Calculated properties

Ca7Ag24ZnF48 (space group Cmm2, #35) was studied in r²SCAN, where its enthalpy of formation equals -2.0 eV per atom.
K2BiPaO6 (space group Pm-3m, #221) was studied in r²SCAN (remark: the crystal is unstable), where its decomposition energy per O2 released equals 0.69 eV per molecule.
The (100) surface of Sc3Te4 (space group I-43m) was studied in r²SCAN (remark: on (100), next to Sc), where its r2SCAN E_act for surface dissociation of CO2 (gas-phase initial state) equals 0.07 eV, its dissociation barrier of adsorbed CO2 (r2SCAN) equals 1.34 eV, its E_TS(CO2 dissociation, r²SCAN) equals 0.07 eV and its r2SCAN dissociative adsorption energy of CO2 (adjacent fragments) equals -0.10 eV.
Within r2SCAN+rVV10, CsAsS3 (space group P21) is found to have a ρ of 3.40 g/cm3, an E_compound − E_competing phases of -10 meV atom⁻¹ and a cohesive energy of 3.27 eV per atom.
Within r²SCAN, TiIrGe (space group F-43m) is found to have a mean atomic volume of 17 Å^3/atom.
low-temperature monoclinic BaBiO3 (space group P21/c) was studied in r²SCAN, where its net magnetic moment μ equals 0.0 μ_B/atom.
Within r2SCAN+U, K2V(PO4)2 (space group P-3, #147) is found to have a bulk elastic modulus of 52 GPa.
CsGa3F8 (space group P4/nmm) was studied in r2SCAN+rVV10, where its net magnetic moment μ equals 0.0 μ_B/atom.
Within HSE06, Li3Ga2N3 (space group P3m1, #156) is found to have a computed E_gap of 2.5 eV.
TaSn2 (space group Fddd, #70) was studied in r²SCAN, where its net magnetic moment μ equals 0.0 μ_B/atom.
The (001) facet of Pd3Cu21Ag2Au10 (space group C2/m, #12) was studied in r²SCAN, where its work function φ equals 4.7 eV.
The (20-1) facet of RhTe2 (space group C2/m, #12) (slab: large) was studied in RPBE, where its E_ad of H using RPBE equals -0.09 eV, its DFT-RPBE CH3 adsorption energy equals 1.03 eV and its ΔE(*H) − ΔE(*CH3) (GGA-RPBE) equals -1.12 eV.